CsHgF (space group P4/nmm, tetragonal) by PET-MAD-S 1.6 (machine-learned potential) → shear modulus (Hill average) 6.37 GPa, Young's modulus (Hill average) 17.19 GPa, elastic constant C11 29.97 GPa, elastic constant C12 22.55 GPa, elastic constant C13 11.41 GPa, elastic constant C33 24.56 GPa
TiNi3Pt (space group Cm) by SevenNet-l3i5 (machine-learned potential) → shear modulus (Hill average) 57.90 GPa, Young's modulus (Hill average) 157.6 GPa, highest zone-centre vibration of the computed cell 227.5 cm⁻¹, energy of mixing from TiNi4 and TiPt4 in the I4/m structure -9.846 meV/atom, Poisson's ratio (Hill average) 0.361, longitudinal speed of sound in a polycrystal 4.906 km/s
Li2Al2SiGe (space group P-4m2) by PET-OMAD-S (machine-learned potential) → shear modulus (Hill average) 47.60 GPa, Young's modulus (Hill average) 113.3 GPa, highest zone-centre vibration of the computed cell 400.5 cm⁻¹, energy of mixing from LiAlGe and LiAlSi in the F-43m structure -0.217 meV/atom, Poisson's ratio (Hill average) 0.190, longitudinal speed of sound in a polycrystal 6.797 km/s
In2AlAs2Bi (space group Cm) by DFT-PBEsol → shear modulus (Hill average) 23.84 GPa, Young's modulus (Hill average) 61.93 GPa, Poisson's ratio (Hill average) 0.299, longitudinal speed of sound in a polycrystal 3.764 km/s, transverse speed of sound in a polycrystal 2.016 km/s, elastic Debye temperature 218.1 K